Simulation summary

- Al substituting for Ti at the (113) twin boundary in C54 TiSi2, 1.4 solute atoms per nm², with a the shortest axis and c the longest: r2SCAN meta-GGA (remark: not checked against measurements) segregation energy from the same sort of site in bulk TiSi$_2$ (negative if bound) at the most stable site -1.39 eV